With DFT-r2SCAN, we obtain for α-hexaboron monoxide a calculated density of 2.62 g/cc, a formation energy ΔEcp relative to the most competing phases of -41 meV per atom and a cohesion energy of 6.47 eV per atom. In experiments on it, the density is 2.601 g/cm³. Calculations on Sn3Se4 (space group R-3m) with r²SCAN+rVV10 yield a calculated density of 6.01 g/cc, a formation energy ΔEcp relative to the most competing phases of 39 meV per atom, a cohesion energy of 3.43 eV per atom and a density of states at the Fermi level of 0.36 per eV per atom. Calculations on aluminium arsenate (AlAsO₄) (space group No. 82) with r²SCAN+rVV10 yield a calculated density of 2.92 g/cc, a formation energy ΔEcp relative to the most competing phases of 62 meV per atom and a cohesion energy of 5.21 eV per atom. When AlAsO4 (trigonal, P3121) is measured, the density is 3.25 g/cm³ (298 K). Calculations on Ca₂(O₂)F₂ (space group No. 64) with DFT-r2SCAN yield a calculated density of 3.34 g/cc, a formation energy ΔEcp relative to the most competing phases of 132 meV per atom and a cohesion energy of 5.01 eV per atom. With DFT-r2SCAN, we obtain for NbMnP (space group No. 62) a calculated density of 7.34 g/cc, a formation energy ΔEcp relative to the most competing phases of -68 meV per atom, a cohesion energy of 5.21 eV per atom and a density of states at the Fermi level of 0.51 per eV per atom. Calculations on Cu₂ZnSiSe₃S (space group No. 8) with DFT-r2SCAN yield a calculated density of 5.02 g/cc, a formation energy ΔEcp relative to the most competing phases of 10 meV per atom and a cohesion energy of 3.59 eV per atom. With DFT-r2SCAN, we obtain for ordered Hf₀.₇₅Zr₀.₂₅O₂ (space group No. 121) a calculated density of 9.37 g/cc, a formation energy ΔEcp relative to the most competing phases of 43 meV per atom and a cohesion energy of 7.70 eV per atom. With r²SCAN+rVV10, we obtain for Mg₃Se₂S (space group No. 9) a calculated density of 2.93 g/cc, a formation energy ΔEcp relative to the most competing phases of 39 meV per atom and a cohesion energy of 3.83 eV per atom. Calculations on ReRh₂Pt₂ (space group No. 12) with DFT-r2SCAN yield a calculated density of 18.00 g/cc, a formation energy ΔEcp relative to the most competing phases of 37 meV per atom, a cohesion energy of 6.06 eV per atom and a density of states at the Fermi level of 1.17 per eV per atom. With r²SCAN+rVV10, we obtain for Mg₂BiN (space group No. 74) a calculated density of 6.21 g/cc, a formation energy ΔEcp relative to the most competing phases of 185 meV per atom, a cohesion energy of 3.24 eV per atom and a density of states at the Fermi level of 0.03 per eV per atom. Calculations on CuCdP (space group No. 216) with DFT-r2SCAN yield a calculated density of 6.68 g/cc, a formation energy ΔEcp relative to the most competing phases of 176 meV per atom, a cohesion energy of 2.73 eV per atom and a density of states at the Fermi level of 0.24 per eV per atom. With DFT-r2SCAN, we obtain for La2InGa2 (space group P4/mbm) a calculated density of 6.66 g/cc, a formation energy ΔEcp relative to the most competing phases of 42 meV per atom, a cohesion energy of 3.90 eV per atom and a density of states at the Fermi level of 0.70 per eV per atom. With DFT-r2SCAN, we obtain for TaWSi (space group Pnma) a calculated density of 14.13 g/cc, a formation energy ΔEcp relative to the most competing phases of 62 meV per atom, a cohesion energy of 7.25 eV per atom and a density of states at the Fermi level of 0.53 per eV per atom. Calculations on K₂Cu₉CdV₆O₂₆ (space group No. 6) with r²SCAN+U yield a calculated density of 4.57 g/cc and a formation energy ΔEcp relative to the most competing phases of 6 meV per atom. Calculations on Zn₃MnS₄ (space group No. 156) with HSEsol yield a calculated density of 3.96 g/cc and a formation energy ΔEcp relative to the most competing phases of 9 meV per atom. Calculations on Ba2Au17 (space group R-3m) with DFT-r2SCAN yield a calculated density of 15.52 g/cc, a cohesion energy of 3.59 eV per atom and a density of states at the Fermi level of 0.184 per eV per atom. Calculations on LiHC₂O₂ (space group No. 14) with r²SCAN+rVV10 yield a calculated density of 1.59 g/cc, a formation energy ΔEcp relative to the most competing phases of 193 meV per atom and a cohesion energy of 5.28 eV per atom. With DFT-r2SCAN, we obtain for YTiSi (space group No. 216) a calculated density of 3.97 g/cc, a formation energy ΔEcp relative to the most competing phases of 345 meV per atom, a cohesion energy of 4.89 eV per atom and a density of states at the Fermi level of 0.40 per eV per atom. Calculations on Fe₂Al₃Si (space group No. 227) with BEEF-vdW yield a calculated density of 4.72 g/cc, a formation energy ΔEcp relative to the most competing phases of 7 meV per atom and a density of states at the Fermi level of 0.62 per eV per atom. Calculations on ScTiP (space group P4/nmm) with DFT-r2SCAN yield a calculated density of 4.12 g/cc, a formation energy ΔEcp relative to the most competing phases of -40 meV per atom, a cohesion energy of 5.28 eV per atom and a density of states at the Fermi level of 0.65 per eV per atom. With DFT-r2SCAN, we obtain for Fe₇SnN₂ (space group No. 123) a calculated density of 7.74 g/cc, a formation energy ΔEcp relative to the most competing phases of 94 meV per atom, a cohesion energy of 4.53 eV per atom and a density of states at the Fermi level of 0.46 per eV per atom. Calculations on BaSr₂Sb₂O₈ (space group No. 166) with DFT-r2SCAN yield a calculated density of 5.39 g/cc, a formation energy ΔEcp relative to the most competing phases of 137 meV per atom and a cohesion energy of 4.89 eV per atom. Calculations on CuMoO4-III (space group P-1) with r²SCAN+U yield a calculated density of 5.54 g/cc and a formation energy ΔEcp relative to the most competing phases of -12 meV per atom. Calculations on Sr₂(NO₃)(OH)₃ (space group No. 189) with r²SCAN+rVV10 yield a calculated density of 3.64 g/cc, a formation energy ΔEcp relative to the most competing phases of -28 meV per atom and a cohesion energy of 4.48 eV per atom. Calculations on Sr₂Cu(HSeO₃)₂(SeO₃)₂ (space group No. 2) with r²SCAN+rVV10 yield a calculated density of 4.27 g/cc, a formation energy ΔEcp relative to the most competing phases of -12 meV per atom and a cohesion energy of 4.24 eV per atom. With r²SCAN+U, we obtain for Li₃FeIn₂O₆ (space group No. 12) a calculated density of 5.38 g/cc and a formation energy ΔEcp relative to the most competing phases of 38 meV per atom. With r²SCAN+rVV10, we obtain for NaCdAs (space group No. 129) a calculated density of 5.02 g/cc, a formation energy ΔEcp relative to the most competing phases of 25 meV per atom and a cohesion energy of 2.31 eV per atom. With r²SCAN+rVV10, we obtain for ordered CdTe₀.₂S₀.₈ (space group No. 119) a calculated density of 5.08 g/cc, a formation energy ΔEcp relative to the most competing phases of 23 meV per atom and a cohesion energy of 2.85 eV per atom. With DFT-r2SCAN, we obtain for potassium ozonide (KO₃) (space group No. 140) a calculated density of 2.21 g/cc, a formation energy ΔEcp relative to the most competing phases of 47 meV per atom and a cohesion energy of 3.01 eV per atom. Calculations on Sc5Ru4Pb (space group R-3m) with DFT-r2SCAN yield a calculated density of 7.89 g/cc, a formation energy ΔEcp relative to the most competing phases of 17 meV per atom, a cohesion energy of 5.37 eV per atom and a density of states at the Fermi level of 0.64 per eV per atom. With DFT-r2SCAN, we obtain for Cs₂Pd₃ (space group No. 12) a calculated density of 4.73 g/cc, a formation energy ΔEcp relative to the most competing phases of -55 meV per atom, a cohesion energy of 2.79 eV per atom and a density of states at the Fermi level of 0.50 per eV per atom. With DFT-r2SCAN, we obtain for CaY2Se4 (space group P2/m) a calculated density of 4.45 g/cc, a formation energy ΔEcp relative to the most competing phases of 14 meV per atom and a cohesion energy of 5.14 eV per atom. In the lab, CaY2Se4 (Yb3Se4 type) shows a density of 4.47 g/cm³ (X-ray).